Simulation summary

With DFT-r2SCAN, we obtain for Ir1 La1 O6 Sb1 [P312] an enthalpy of formation of -2.02 eV per atom.

Calculations on Co3 Ga2 Ge2 [R3̄m] with DFT-PBEsol yield a mean atomic volume of 12.7 Å³/atom.

With DFT-HSE06, we obtain for Np1 O1 Se1 [P4/nmm] (ε_[100] = +1.6%, uniaxial) (remark: doubtful: the cells may be in different spin or electronic states, so their differences needn't come from the stated change) a largest on-site spin moment of 3.099 μB.

Calculations on Co6 Mo1 Ti1 [P6̄m2] with rVV10 yield a DOS within ~0.2 eV of EF of 0.873 states/eV per atom.